Compound & Symmetry & Case & Functional & Remark & EA [eV] & measured \\
\hline
cubic indium mononitride & - & (110) surface, t_film = 8.8 Å & r2SCAN+D3(BJ) & - & 4.73 & InN (P63mc): electron affinity 5.8 eV (approximate) \\
Ge2SSe & Pmc21 & sheet, 1 layer & LDA & - & 3.53 & - \\
monoclinic ordered Ge0.5Si0.5O2 & P21, monoclinic & (001) surface, t_film = 14.1 Å & HSE06@PBE & - & 4.70 & - \\
trigonal Sn2GeSeTe2 & P3m1, trigonal & (11-20) surface, t_film = 8.7 Å & HSE06@PBE & - & 3.87 & - \\
r-boron nitride & - & two-dimensional structure, 3-layer-thick film & r2SCAN & doubtful & 1.05 & BN (cubic, F-43m): electron affinity -0.3 eV \\
triclinic CuZn2As2O8 & P-1, triclinic & (001) surface, t_film = 12.6 Å & r2SCAN & - & 6.07 & - \\
trigonal ordered ZnS0.5Te0.5 & P3m1, trigonal & (11-20) surface, t_film = 4.0 Å & LDA & - & 2.95 & - \\
monoclinic ordered Hf0.5Ti0.5O2 & P21, monoclinic & (100) surface, t_film = 9.7 Å & PBEsol & - & 4.94 & - \\
zirconium(IV) molybdate (ZrMo2O8) & - & two-dimensional structure & PBE & - & 5.57 & - \\
MgO & Fm-3m & (001) surface, 6.2 Å film & PBE & - & 1.57 & MgO (Fm-3m): electron affinity 0.85 eV \\
Sc2BiO4Br & P4/mmm & (101) surface, 7.2 Å film & HSEsol & - & 2.22 & - \\
tetragonal lanthanum orthovanadate & I41/amd, tetragonal & (110) surface, t_film = 10.5 Å & r2SCAN+rVV10 & - & 4.21 & - \\
rock-salt thallium monoiodide & - & (001) surface, t_film = 7.1 Å & HSE06 & - & 2.36 & TlI (Cmcm): electron affinity 3 eV \\
trigonal ordered Hg0.5Zn0.5O & P3m1, trigonal & (11-20) surface, t_film = 6.7 Å & PBEsol & - & 4.98 & - \\
trigonal NaSbTe2 & P3m1, trigonal & (11-20) surface, t_film = 15.6 Å & PBEsol & doubtful: the cells may differ in a second way, such as a distortion that only some of them made, so their differences needn't come from the stated change & 4.24 & - \\
ilmenite cadmium metatitanate & R-3, rhombohedral & (10-11) surface, t_film = 17.4 Å & r2SCAN & - & 3.22 & - \\